Crystal, Symmetry, Method, Remark, Result
ZrSeTe, #12, MS2, -, density of states within about 0.2 eV of the Fermi energy 0.108 states/eV per atom
MnIrCoSn, F-43m, WC, -, density of states within about 0.2 eV of the Fermi energy 0.270 states/eV per atom; Fermi velocity averaged over the Fermi surface 6.078 10⁵ m/s; spin polarization near EF 89.60 %; largest single-site spin moment (m_max) 3.405 Bohr magnetons
BeCu3S4, P-43m, r2SCAN meta-GGA, -, Poisson's ratio (Voigt–Reuss–Hill average) 0.340; isotropic aggregate VP 5.762 km/s; aggregate shear-wave velocity VS 2.838 km/s; ΘD (elastic) 372.6 K
Mo4AuGeC2, #187, GGA-PBEsol, without LO-TO splitting, highest Γ-point phonon frequency 633 cm^-1